{"compound": "TiPtAuCu", "space_group": "I4̄m2, tetragonal", "method": "EAM (force field)", "bulk modulus [GPa]": 170}
{"compound": "AlIn2GaP3Sb", "space_group": "Pm", "method": "SevenNet-0 (machine-learned potential)", "bulk modulus [GPa]": 55}